Q: What does DFT-r2SCAN give for Mg2Ni9P3 in C2/c?
A: The ωp is 2.36 eV, the rms electron group velocity at EF is 2.09 ×10⁵ m/s, the product of electrical resistivity ρ and carrier mean free path λ is 20.3 ×10⁻¹⁶ Ω m², the ωp,min is 1.89 eV, the maximum plasma frequency is 2.73 eV and the figure of merit ρλ along the optimal transport axis is 16.2 ×10⁻¹⁶ Ω m².

Task: estimate the DFT-r2SCAN result for Nb3SnB2 in P6_3/mmc.
Answer: wavelength of the reflectance dip 450 nm and reflectance at the dip 46 %